Task: estimate the DFT (r2SCAN) result for trigonal Sc8ThN9 (P-3m1, trigonal).
Answer: volume 12.0 Å³ per atom